Calculated properties

(110) face of InAs with no preadsorbed species, etch step *In + *AsH2 + HBr(g) → *In-Br + AsH3(g) (HBr turning AsH2 into AsH3; once the site has reacted with 2 HBr), 1.57 nm² cell | r2SCAN+rVV10 (remark: the saddle covers only a later part of the step) | In-Br distance at the transition state (a bond that the reaction forms) 2.83 Å | As-H distance at the transition state (a bond that the reaction forms) 2.37 Å | scissile Br–H bond length in the transition structure 1.48 Å | transition-state As-In bond length, shorter of the two bonds broken 2.69 Å | transition-state As-In bond length, longer of the two bonds broken 3.49 Å